* tetragonal Hf2ZrBa3O9 in P4/mmm: PBEsol volume per atom 14 A^3/atom
* cubic Co2CaO4 in Fd-3m: TASK calculated lowest direct band-gap energy E_dir 1.851 eV
* trigonal TiSnSSe3 in P3m1: PBE calculated E_gap 0.0 eV
* rhombohedral IrLi8O6 in R-3, at 2.5 GPa: LAK largest atomic spin magnetic moment 0.737 Bohr magnetons
* cubic RuMoV2 in Fm-3m, at 4.5 GPa: r2SCAN density of states within about 0.2 eV of the Fermi energy 0.424 states/eV per atom
* SrZrO3 in Imma, +1.2% shear strain between [010] and [001]: PET-OMat-S (machine-learned potential) strain energy 0.484 meV/atom, σ_shear 0.918 GPa
* As2SiO5 in Cmc21: PBE0@PBE calculated E_gap 5.4 eV
* cubic HgLiP in F-43m, +2% biaxial strain in the (111) plane: r2SCAN+D3(BJ) volume per atom 19 A^3/atom
* cubic perovskite potassium niobate, -1.6% uniaxial strain along [111]: PBE strain energy 2.602 meV/atom, stress along the uniaxial loading direction (positive for tension) -3.897 GPa
* trigonal TlKCl2 in P-3m1: r2SCAN reciprocal of the direction-averaged inverse hole effective mass 1.312 m_e, modulus of rigidity (Hill average) 7.90 GPa, E_VRH 21.02 GPa, elastic stiffness constant C11 25.80 GPa, elastic stiffness constant C12 16.58 GPa
* trigonal CuScS2 in P3m1: PBE (remark: without LO-TO splitting) highest phonon wavenumber at q = 0 (without LO–TO splitting) 354 cm^-1
* Mn2PtPd3Ni6 in Pmm2: PBE cell length a 3.686 Å, cell length b 3.735 Å, c-axis length 11.29 Å, D_calc 10.44 g/cc, ⟨dNN⟩ 2.578 Å